## Lu2SO2 in Ima2, no. 46
PBEsol+D3 results
hole mass (harmonic mean over directions): 1.639 m_e

## cesium potassium lead oxide Cs3KPb2O6 in Pm, no. 6
PBE+D3 results
remark: doubtful
hole mass (harmonic mean over directions): 2.289 m_e